Calculated properties

At the r2SCAN+U level, hexagonal Cr₃Zn₂O₈ [No. 186] (T/K = 300) shows a third-order force as a percentage of the second-order force for classical thermal displacements of 15, a percentage contribution of four-phonon processes to the scattering of heat-carrying phonons of 5 and a Wigner coherence term as a percentage of total κL of 6.
At the r2SCAN level, orthorhombic Ti₂ZrPb₃O₉ [No. 25] shows a phonon free energy at 50 K of 55 meV/atom, a phonon free energy at 100 K of 51 meV/atom, a phonon free energy at 200 K of 37 meV/atom, a phonon free energy at 298 K of 14 meV/atom, a phonon free energy at 600 K of -94 meV/atom and a phonon free energy at 1000 K of -293 meV/atom.
According to HSE06+SOC, electrons in the conduction band of monoclinic TiGeO₄ [No. 14] has a Seebeck coefficient (1e+18 cm⁻³ doping, 600 K) of -641 μV K⁻¹, a Seebeck coefficient (1e+19 cm⁻³ doping, 600 K) of -444 μV K⁻¹, a Seebeck coefficient (1e+20 cm⁻³ doping, 600 K) of -255 μV K⁻¹ and a Seebeck coefficient (1e+21 cm⁻³ doping, 600 K) of -122 μV K⁻¹.
At the r2SCAN+rVV10 level, 1T-PtSe2 [P-3m1] (at 600 K) shows a third-order force as a percentage of the second-order force for classical thermal displacements of 20, a percentage contribution of four-phonon processes to the scattering of heat-carrying phonons of 8 and a Wigner coherence term as a percentage of total κL of 0.00.